crystal	symmetry	method	remark	result
C4H8CuO6	P-1	r2SCAN+rVV10	-	elastic constant (C45) -0.7 GPa; elastic constant (C46) 0.5 GPa; elastic constant (C56) 1.1 GPa
As2 Co1 Cu1 O7	P1	r2SCAN+U	-	elastic constant (C11) 157 GPa; elastic constant (C12) 96.5 GPa; elastic constant (C13) 78.2 GPa; elastic constant (C22) 182 GPa; elastic constant (C23) 81.2 GPa; elastic constant (C33) 155 GPa
Bi1 Sn2 Te3	Immm	r2SCAN+rVV10	-	elastic constant (C44) 1.9 GPa; elastic constant (C55) 44.1 GPa; elastic constant (C66) 2.0 GPa
Pd1 Sc6 Te2	P-62m	DFT-r2SCAN	-	elastic constant (C11) 120 GPa; elastic constant (C12) 73.6 GPa; elastic constant (C13) 49.6 GPa; elastic constant (C33) 118 GPa; elastic constant (C44) 53.9 GPa
Ba1 Mn2 O4	P2_1/m	r2SCAN+U	-	elastic constant (C44) 26.4 GPa; elastic constant (C55) 18.7 GPa; elastic constant (C66) 48.8 GPa; elastic constant (C15) -0.1 GPa; elastic constant (C25) 0.1 GPa; elastic constant (C35) -0.1 GPa
Au1 Cu1 Zn4	C2/m	DFT-r2SCAN	-	elastic constant (C44) 42.8 GPa; elastic constant (C55) 19.7 GPa; elastic constant (C66) 48.5 GPa; elastic constant (C15) 20.7 GPa; elastic constant (C25) -22.6 GPa; elastic constant (C35) -3.8 GPa
Hf1 Mg1 Pt4 Si2	Amm2	DFT-r2SCAN	-	elastic constant (C11) 412 GPa; elastic constant (C12) 141 GPa; elastic constant (C13) 106 GPa; elastic constant (C22) 243 GPa; elastic constant (C23) 178 GPa; elastic constant (C33) 245 GPa
Ba1 In6 Mg6	Immm	DFT-r2SCAN	-	elastic constant (C11) 66.3 GPa; elastic constant (C12) 21.3 GPa; elastic constant (C13) 27.8 GPa; elastic constant (C22) 103 GPa; elastic constant (C23) 19.9 GPa; elastic constant (C33) 69.0 GPa
K1 S8 V5	Cm	DFT-r2SCAN	-	elastic constant (C46) 11.6 GPa
S (sulfur)	Cc	r2SCAN+rVV10	elastically unstable	elastic constant (C11) 10.4 GPa; elastic constant (C12) 6.9 GPa; elastic constant (C13) 7.9 GPa; elastic constant (C22) 7.0 GPa; elastic constant (C23) 3.7 GPa; elastic constant (C33) 27.2 GPa
C1 Mn1 Si2 W1 Y2	Cm	DFT-r2SCAN	-	elastic constant (C11) 248 GPa; elastic constant (C12) 83.0 GPa; elastic constant (C13) 55.0 GPa; elastic constant (C22) 160 GPa; elastic constant (C23) 95.6 GPa; elastic constant (C33) 210 GPa
Ga2 La2 Te1	R-3m	r2SCAN+rVV10	-	elastic constant (C11) 130 GPa; elastic constant (C12) 25.4 GPa; elastic constant (C13) 42.2 GPa; elastic constant (C33) 101 GPa; elastic constant (C44) 55.0 GPa; elastic constant (C14) -22.4 GPa
Mn1 Ru1 Sn1 Ta1	F-43m	DFT-r2SCAN	-	elastic constant (C11) 397 GPa; elastic constant (C12) 155 GPa; elastic constant (C44) 129 GPa
SrPd	Pnma	DFT-r2SCAN	-	elastic constant (C11) 65.1 GPa; elastic constant (C12) 33.1 GPa; elastic constant (C13) 26.5 GPa; elastic constant (C22) 65.8 GPa; elastic constant (C23) 38.4 GPa; elastic constant (C33) 66.2 GPa
F16 Sn6 Ti1	C2/c	r2SCAN+rVV10	-	elastic constant (C46) -0.9 GPa
AuInSe2	P42/m	r2SCAN+rVV10	-	elastic constant (C16) 0.3 GPa
Y4Ga2O	I4/mmm	DFT-r2SCAN	-	elastic constant (C11) 171 GPa; elastic constant (C12) 42.3 GPa; elastic constant (C13) 36.4 GPa; elastic constant (C33) 131 GPa; elastic constant (C44) 42.3 GPa; elastic constant (C66) 59.4 GPa
Ge1 Pd3 Si2 Ti3	P-62m	DFT-r2SCAN	-	elastic constant (C11) 261 GPa; elastic constant (C12) 119 GPa; elastic constant (C13) 136 GPa; elastic constant (C33) 230 GPa; elastic constant (C44) 102 GPa
Ag1 Ba1 O3 Y1	P2_1/m	DFT-r2SCAN	-	elastic constant (C46) 0.5 GPa
B3 Mo1 V1	Cmcm	DFT-r2SCAN	-	elastic constant (C44) 252 GPa; elastic constant (C55) 237 GPa; elastic constant (C66) 227 GPa
C8H18N3S3V	P2_1	r2SCAN+rVV10	-	elastic constant (C11) 25.8 GPa; elastic constant (C12) 1.0 GPa; elastic constant (C13) 11.4 GPa; elastic constant (C22) 25.1 GPa; elastic constant (C23) 8.7 GPa; elastic constant (C33) 26.6 GPa
Ca1 Cu2 Ga2 La1	P-3m1	DFT-r2SCAN	-	elastic constant (C11) 108 GPa; elastic constant (C12) 59.5 GPa; elastic constant (C13) 47.2 GPa; elastic constant (C33) 58.9 GPa; elastic constant (C44) 31.7 GPa; elastic constant (C14) -2.2 GPa
In1 Nb2 Pd9	P4/mmm	DFT-r2SCAN	-	elastic constant (C11) 270 GPa; elastic constant (C12) 155 GPa; elastic constant (C13) 150 GPa; elastic constant (C33) 256 GPa; elastic constant (C44) 82.9 GPa; elastic constant (C66) 101 GPa
Ca1 Ir2 Ta1 Ti1	I-4m2	DFT-r2SCAN	-	elastic constant (C11) 205 GPa; elastic constant (C12) 133 GPa; elastic constant (C13) 120 GPa; elastic constant (C33) 219 GPa; elastic constant (C44) 42.8 GPa; elastic constant (C66) 73.9 GPa
Al1 B2 Li1 O5	C2/c	DFT-r2SCAN	-	elastic constant (C44) 24.6 GPa; elastic constant (C55) 19.1 GPa; elastic constant (C66) 50.0 GPa; elastic constant (C15) 4.2 GPa; elastic constant (C25) 5.2 GPa; elastic constant (C35) 3.2 GPa
YInMo2O8	P-3m1	r2SCAN+U	-	elastic constant (C11) 72.6 GPa; elastic constant (C12) 38.2 GPa; elastic constant (C13) 18.6 GPa; elastic constant (C33) 37.1 GPa; elastic constant (C44) 10.1 GPa; elastic constant (C14) -2.4 GPa
Ba1 F2 O7 Si2 Y2	P-1	DFT-r2SCAN	-	elastic constant (C11) 142 GPa; elastic constant (C12) 52.1 GPa; elastic constant (C13) 74.9 GPa; elastic constant (C22) 179 GPa; elastic constant (C23) 71.4 GPa; elastic constant (C33) 187 GPa
CrSi4O10	P-1	r2SCAN+U	-	elastic constant (C11) 121 GPa; elastic constant (C12) 22.2 GPa; elastic constant (C13) 10.5 GPa; elastic constant (C22) 63.0 GPa; elastic constant (C23) 30.1 GPa; elastic constant (C33) 117 GPa
Bi4 Cu3 Sc3	I-43d	DFT-r2SCAN	-	elastic constant (C11) 135 GPa; elastic constant (C12) 47.8 GPa; elastic constant (C44) 35.9 GPa
YFe2Si2	I4/mmm	DFT-r2SCAN	-	elastic constant (C11) 194 GPa; elastic constant (C12) 108 GPa; elastic constant (C13) 80.8 GPa; elastic constant (C33) 248 GPa; elastic constant (C44) 78.1 GPa; elastic constant (C66) 100 GPa
V5Ru6Rh	Immm	DFT-r2SCAN	-	elastic constant (C11) 401 GPa; elastic constant (C12) 232 GPa; elastic constant (C13) 195 GPa; elastic constant (C22) 358 GPa; elastic constant (C23) 225 GPa; elastic constant (C33) 398 GPa
HfPdAgIn	F-43m	DFT-r2SCAN	-	elastic constant (C11) 149 GPa; elastic constant (C12) 137 GPa; elastic constant (C44) 74.1 GPa